First-principles data

## aqueous species Co(H2PO4)(H2O)5⁺, octahedral, quartet, ligand bound by 1 phosphoryl O, protonated at phosphoryl O ×2; ligand, in any protonation state: phosphate
B3LYP-D4/C-PCM with 12 explicit outer waters results
average Co–O bond distance for coordinated phosphoryl groups: 2.086 Å
mean bond length ⟨Co–O_w⟩: 2.152 Å
hydrogen-bond number N_HB (donor: solute, acceptor: outer waters): 10
number of solute–outer water hydrogen bonds with the solute as acceptor: 6